DFT results

At the DFT-PBEsol level, Bi2Pd (space group Fm-3m, No. 225) shows a formation energy of -0.3 eV per atom.
At the revTPSS level, Cs3RbC4O4 (space group Amm2) (remark: doubtful: it includes the strain energy of another functional's geometry) shows a formation energy of -0.9 eV per atom.
At the PET-OMat-S (machine-learned potential) level, Ti6V6MnCu2 (space group Fmmm, No. 69) shows a formation energy of -0.1 eV per atom.
At the HSE06+D3(BJ) level, NbAsSe5 (space group P2_1/m, No. 11) (remark: doubtful: it includes the strain energy of another functional's geometry) shows a formation energy of -0.5 eV per atom.
At the r²SCAN+rVV10 level, Co2AgAl (space group P-6m2, No. 187) (remark: doubtful: it includes the strain energy of another functional's geometry) shows a formation energy of 0.1 eV per atom.
At the rev-vdW-DF2 level, Ge2TeSe2S4 (space group C2/m, No. 12) shows a formation energy of -0.1 eV per atom.
At the DFT-r2SCAN level, Y2CoAl (space group P4/mmm, No. 123) shows a formation energy of -0.3 eV per atom.
According to GAM, Sr6Ca6SnSi5 (space group P-6, No. 174) has a formation energy of 0.0 eV per atom.